| Crystal | Space group | Case | experimental value | Functional | Remark | Result |
|---|---|---|---|---|---|---|
| sodium oxide | Fm-3m | - | - | PW91 | doubtful | hole eff. mass (directional harmonic avg.) 1.220 m_0 |
| AlCaHSi | P3m1 | on the lattice of SrAlSiH | - | GLLB-SC | - | hole eff. mass (directional harmonic avg.) 0.612 m_0 |
| Cs2HgO2 | I4/mmm | - | - | GGA-PBEsol | doubtful | hole eff. mass (directional harmonic avg.) 1.685 m_0 |
| Al4Sb3As | P-43m | - | - | revPBE+D3(BJ) | - | hole eff. mass (directional harmonic avg.) 0.189 m_0 |
| AlGaN2 | P3m1 | +2% biaxial strain in the (11-20) plane | - | PBE+D3 | - | hole eff. mass (directional harmonic avg.) 0.548 m_0; E(ε) − E(0) 10.58 meV/atom; ⟨σ_∥⟩ (tension positive) 7.691 GPa |
| quartz (silica) | P3221 | - | - | SCAN | doubtful | hole eff. mass (directional harmonic avg.) 3.247 m_0 |
| CaSiF6 | Fm-3m | - | - | vdW-DF-C09 | doubtful | hole eff. mass (directional harmonic avg.) 4.667 m_0 |
| LiISe3 | P63 | - | - | PBEsol+D3 | - | hole eff. mass (directional harmonic avg.) 0.746 m_0 |
| cristobalite-like boron phosphate | - | at 3 GPa | - | PBE+D3(BJ) | doubtful | hole eff. mass (directional harmonic avg.) 2.240 m_0 |
| MgTe4Zn3 | I-42m | - | - | r²SCAN | - | hole eff. mass (directional harmonic avg.) 0.279 m_0 |
| AlGa3N4 | I-42m | - | - | PBEsol+D3(BJ) | - | hole eff. mass (directional harmonic avg.) 0.475 m_0 |
| wurtzite zinc oxide | P63mc | at 2 GPa | ZnO (P63mc) at ambient pressure: hole mass 0.59 m_e (overall value) | GGA-PBE | - | hole eff. mass (directional harmonic avg.) 0.414 m_0 |